Computed values

When SbS₂ (C2/m) ((001) in-plane biaxial strain of -3%) is calculated with GW (G₀W₀@r2SCAN), the calculated bandgap energy is 1.83 eV. We ran DFT (PBEsol) on Co₂NiCu intermetallic (P2₁/m) (ε_[100] = -1.5%, uniaxial) and found that its electronic DOS in a window of about ±0.2 eV centered on the Fermi energy is 1.019 states/eV per atom, its degree of spin polarisation around EF is -66.91 %, its largest single-site spin moment (m_max) is 1.647 μB, its E_strain is 1.947 meV per atom and its uniaxial stress (+ tensile, − compressive) is -3.983 GPa. When ordered Sr₀.₅Ca₀.₅Te₂ (P4/nbm) is calculated with DFT (PBEsol), the formation energy is -1.10 eV/atom. When the magnesium chromium oxide MgCr₅O₈ (F4̄3m) is calculated with PBEsol+SOC, the total magnetic moment per atom is 1.14 μB/atom. We ran HSE12 on MnPd₈ intermetallic (I4/mmm) and found that its total magnetic moment per atom is 0.81 μB/atom. We ran vdW-DF2 on the lanthanum copper nitride La₃CuN₃ (P4/mmm) and found that its bulk modulus B0 is 101 GPa. When PtAg intermetallic (R3̄m) is calculated with TPSS, the calculated bandgap energy is 0.00 eV. We ran evGW0@PBEsol on gamma-PbGe₄O₉ (ε_[100] = +2.4%, uniaxial) and found that its calculated Eg^dir is 5.519 eV.